According to RPBE, a (102)-oriented surface of UTiNi2H6 (Amm2, no. 38) has a DFT (RPBE) adsorption energy for H* of -0.81 eV, a DFT (RPBE) adsorption energy for N* of -1.59 eV and a ΔE_H* − ΔE_N* (RPBE) of 0.78 eV.

According to RPBE, a (111)-oriented surface of Fe7Ni16B6 (F-43m, no. 216) has a DFT (RPBE) adsorption energy for H* of -0.57 eV, an adsorption energy of OH calculated with the RPBE functional of -0.02 eV and a RPBE adsorption energy of H relative to that of OH of -0.55 eV.

At the RPBE level, a (10-14)-oriented surface of Sc2SiTe (R-3m, no. 166) (slab: large) shows a DFT (RPBE) adsorption energy for H* of -0.07 eV, a DFT (RPBE) adsorption energy for S* of -1.51 eV and a ΔE_H* − ΔE_S* (RPBE) of 1.45 eV.

At the RPBE level, a (010)-oriented surface of Mn5Ga2N (Cmmm, no. 65) shows a DFT (RPBE) adsorption energy for H* of -0.11 eV, a DFT (RPBE) adsorption energy for N* of -0.62 eV and a ΔE_H* − ΔE_N* (RPBE) of 0.51 eV.

At the RPBE level, the (110) surface of Ni5Zn8 (I-43m) (remark: relaxed again to a volume 8% larger than its try's) shows a DFT (RPBE) adsorption energy for H* of -0.43 eV, an adsorption energy of OH calculated with the RPBE functional of -0.11 eV and a RPBE adsorption energy of H relative to that of OH of -0.32 eV.

At the RPBE level, a (112)-oriented surface of TiCuGe (I4/mmm, no. 139) (slab: large) shows a DFT (RPBE) adsorption energy for H* of -0.26 eV.

According to RPBE, a (101)-oriented surface of Cu31S16 (P1, no. 1) (slab: large) has a DFT (RPBE) adsorption energy for H* of 0.14 eV.

According to RPBE, a (0001)-oriented surface of Pd2Te3 (R-3m, no. 166) has a DFT (RPBE) adsorption energy for H* of 0.56 eV.